{"compound": "InGaZnO₄ (amorphous)", "system": "13 O atoms (those within 4 Å of the defect) at an O vacancy (charge 0; the missing O was bonded to 2 In and 1 Zn; nearest metals In at 1.7 Å, In at 2.0 Å, Zn at 2.6 Å, Ga at 3.4 Å and Ga at 3.7 Å)", "method": "r²SCAN", "remark": "not checked against measurements; a learned potential made the glass", "average initial-state O 1s BE shift vs. the same atoms in the defect-free cell [eV]": 0.03}